{"formula": "gaseous MoCl(NMe2)", "case": "name: chloro(dimethylamido)molybdenum", "xc": "CCSD(T)//ωB97X-D3(BJ)", "remark": "not checked against measurements; a ground state's spin is unsure", "adiabatic electron affinity (EA_a) [eV]": 1.07, "vertical electron detachment energy of the anion [eV]": 1.39}